First-principles data

polar o-phase (Pca21) Hf0.5Zr0.5O2 (010) film with 6 layers of metal ions and vacuum on both sides, polar axis c, Hf and Zr in alternate planes, 2×1 cell, bare, doped with 2 N for O and 1 O vacancy per 53 Å² cell, dopants in the outermost cation layer by r²SCAN+rVV10 (remark: not checked against measurements) => N solution energy E_sol (NH3 as source, H2O as by-product) 2.702 eV per N, change in the vacuum level difference across the slab relative to the undoped slab (surface closer to the dopants minus surface farther away) -0.66 eV
free-standing SnO2 in the rutile structure (P42/mnm, (110) slab, thickness = 6 cation layers), 2×1 cell, bare, doped with 2 N for O and 1 O vacancy per 43 Å² cell, dopants in the middle layers by r²SCAN+rVV10 (remark: not checked against measurements) => N solution energy E_sol (NH3 as source, H2O as by-product) 3.092 eV per N, absolute difference in vacuum-level step between the doped and undoped films 0.03 eV
polar o-phase (Pca21) ZrO2 (100) film with 6 layers of metal ions and vacuum on both sides, polar axis c, 1×2 cell, bare, doped with 1 N for O and 1 F for O per 51 Å² cell, dopants in the outermost cation layer by r²SCAN+rVV10 (remark: not checked against measurements) => solution energy of N taking up HF and NH3 and giving off H2O 1.099 eV per N, change in the vacuum level difference across the slab relative to the undoped slab (surface closer to the dopants minus surface farther away) -0.41 eV